{"compound": "monoclinic TaSr3O6", "space_group": "C2/m", "method": "r2SCAN meta-GGA", "computed band gap [eV]": 0.00}
{"compound": "monoclinic BiAlP2O8", "space_group": "C2/m", "method": "r2SCAN meta-GGA", "shear modulus [GPa]": 69.4, "Young's modulus [GPa]": 172, "Poisson ratio": 0.24, "density [g/cm³]": 5.04, "hydrostatic bulk modulus [GPa]": 101, "universal anisotropy index": 0.64}
{"compound": "rhombohedral Zn9Sc2Y", "space_group": "R-3m", "method": "r2SCAN meta-GGA", "energy of formation [eV/atom]": -0.38}
{"compound": "cubic InAgZrSc", "space_group": "F-43m", "method": "r2SCAN meta-GGA", "magnetisation [T]": 0.17, "spin polarisation at Fermi level [%]": 16}
{"compound": "orthorhombic SnZnAsP", "space_group": "I212121", "method": "r2SCAN meta-GGA", "elastic constant (C11) [GPa]": 101, "elastic constant (C12) [GPa]": 50.5, "elastic constant (C13) [GPa]": 50.0, "elastic constant (C22) [GPa]": 103, "elastic constant (C23) [GPa]": 49.8, "elastic constant (C33) [GPa]": 105}
{"compound": "SrLa4Y3Te8", "space_group": "R-3m", "method": "r²SCAN+rVV10", "permittivity at 633 nm (ε1)": -0.53, "permittivity at 633 nm (ε2)": 3.2}
{"compound": "tetragonal GaNiTe2", "space_group": "I-42d", "method": "r²SCAN+rVV10", "shear modulus [GPa]": 18.0, "Young's modulus [GPa]": 48.9, "Poisson ratio": 0.36, "density [g/cm³]": 6.20, "hydrostatic bulk modulus [GPa]": 57.7, "universal anisotropy index": 0.65}
{"compound": "LiSnO(AsO4)", "space_group": "C2/c", "method": "r2SCAN meta-GGA", "mean Bader basin volume (Li) [Å³]": 3.3, "mean Bader basin volume (Sn) [Å³]": 9.8, "mean Bader basin volume (As) [Å³]": 7.8, "mean Bader basin volume (O) [Å³]": 16.1}
{"compound": "trigonal Tc2ScO8Cl", "space_group": "P-3m1", "method": "r2SCAN meta-GGA", "volume [Å³/atom]": 16.0}
{"compound": "tetragonal ordered Mg3In0.75Al0.25", "space_group": "P4/mmm", "method": "r2SCAN meta-GGA", "mean Bader basin volume (Mg) [Å³]": 10.6, "mean Bader basin volume (In) [Å³]": 55.2, "mean Bader basin volume (Al) [Å³]": 56.6}
{"compound": "monoclinic CrNiTe2", "space_group": "P21/c", "method": "r²SCAN+rVV10", "states at the Fermi level per eV per atom of its element (Ni 3d)": 0.32, "states at the Fermi level per eV per atom of its element (Cr 3d)": 0.34, "states at the Fermi level per eV per atom of its element (Te 5s)": 0.005, "states at the Fermi level per eV per atom of its element (Te 5p)": 0.19}
{"compound": "LiMo4O6(PO4)4", "space_group": "P-1", "method": "r²SCAN+U", "energy of formation [eV/atom]": -2.19}
{"compound": "tetragonal NiAg2Sr2O2Se2", "space_group": "I4/mmm", "method": "r2SCAN meta-GGA", "distance to the next valence band of its spin [eV]": 0.35}
{"compound": "hexagonal GaSr3K3Sb4", "space_group": "P63mc", "method": "r²SCAN+rVV10", "volume [Å³/atom]": 36.1}
{"compound": "tetragonal SnMg2Y", "space_group": "P4/mmm", "method": "r2SCAN meta-GGA", "states at the Fermi level [per eV per atom]": 0.31}
{"compound": "tetragonal FeMoBaP2", "space_group": "I-4m2", "method": "r2SCAN meta-GGA", "wavelength (dip in reflectance) [nm]": 610, "reflectance (dip in reflectance) [%]": 39}
{"compound": "triclinic AgSb2F12", "space_group": "P-1", "method": "r²SCAN+rVV10", "bulk modulus [GPa]": 24}
{"compound": "orthorhombic Cu2Ir2La3Si4", "space_group": "Immm", "method": "r2SCAN meta-GGA", "electrons per atom (filled shells, Cu 3d)": 9.7, "band centre from the Fermi level (filled shells, Cu 3d) [eV]": -3.46, "electrons per atom (filled shells, Si 3p)": 3.0, "band centre from the Fermi level (filled shells, Si 3p) [eV]": -3.19}
{"compound": "tetragonal GaPt6La2B", "space_group": "I4mm", "method": "r2SCAN meta-GGA", "shear modulus [GPa]": 48.8, "Young's modulus [GPa]": 132, "Poisson ratio": 0.35, "density [g/cm³]": 13.9, "hydrostatic bulk modulus [GPa]": 150, "universal anisotropy index": 0.02}
{"compound": "V6CrSn", "space_group": "Pm-3", "method": "r2SCAN meta-GGA", "mean Bader basin volume (V) [Å³]": 12.7, "mean Bader basin volume (Cr) [Å³]": 15.4, "mean Bader basin volume (Sn) [Å³]": 21.4}
{"compound": "orthorhombic Zn3CuLa2", "space_group": "Fmmm", "method": "r2SCAN meta-GGA", "colour CIELAB (L*)": 84, "colour CIELAB (a*)": -4, "colour CIELAB (b*)": 9, "colour CIELAB (C*)": 10}
{"compound": "rhombohedral Ni8MgLa3", "space_group": "R3m", "method": "r2SCAN meta-GGA", "energy of formation [eV/atom]": -0.26}
{"compound": "Rb4PaU3S12", "space_group": "Im-3m", "method": "r²SCAN+rVV10", "distance to the next valence band of its spin [eV]": 0.00}
{"compound": "hexagonal Sn2Cu4Hf3", "space_group": "P-62m", "method": "r2SCAN meta-GGA", "electrons per atom (filled shells, Hf 5d)": 3.2, "band centre from the Fermi level (filled shells, Hf 5d) [eV]": -2.46, "electrons per atom (filled shells, Cu 3d)": 9.7, "band centre from the Fermi level (filled shells, Cu 3d) [eV]": -3.41, "electrons per atom (filled shells, Sn 5s)": 1.3, "band centre from the Fermi level (filled shells, Sn 5s) [eV]": -8.61}
{"compound": "hexagonal TaPbSe2", "space_group": "P-6m2", "method": "r2SCAN meta-GGA", "interband ε2 (0.5 eV)": 16, "interband ε2 (0.75 eV)": 18, "interband ε2 (1 eV)": 21, "interband ε2 (1.25 eV)": 14, "interband ε2 (1.5 eV)": 10, "interband ε2 (2 eV)": 11}
{"compound": "triclinic K2Se2O5", "space_group": "P1", "method": "r²SCAN shifted to the HSE06 gap", "refractive index at 589 nm (at 22° from a)": 1.57, "refractive index at 589 nm (at 34° from b)": 1.70, "refractive index at 589 nm (at 51° from c)": 1.74}
{"compound": "tetragonal Ga2Rh5Ca2Si", "space_group": "P4/mbm", "method": "r2SCAN meta-GGA", "volume [Å³/atom]": 15.9}
{"compound": "trigonal Sn3As2S6", "space_group": "P-3", "method": "r²SCAN+rVV10 shifted to the HSE06 gap", "refractive index at long wavelengths": 3.34, "electronic permittivity": 11.1, "refractive index at 589 nm": 3.78, "birefringence at long wavelengths": 0.099, "birefringence at 589 nm": 0.191, "onset of direct absorption at 1 per μm [eV]": 1.39}
{"compound": "rhombohedral HgCa3I8", "space_group": "R-3m", "method": "r²SCAN+rVV10", "computed band gap [eV]": 1.34}
{"compound": "trigonal Ba3P2S8", "space_group": "P-3m1", "method": "r²SCAN+rVV10", "bulk modulus [GPa]": 40}
{"compound": "tetragonal Au3RhY4", "space_group": "P4/mmm", "method": "r2SCAN meta-GGA", "nearest neighbours (Y–Rh) [Å]": 3.00, "nearest neighbours (Y–Au) [Å]": 3.09}
{"compound": "monoclinic Sn2IrMg2", "space_group": "C2/m", "method": "r2SCAN meta-GGA", "interband ε2 (0.5 eV)": 87, "interband ε2 (0.75 eV)": 48, "interband ε2 (1 eV)": 29, "interband ε2 (1.25 eV)": 17, "interband ε2 (1.5 eV)": 14, "interband ε2 (2 eV)": 11}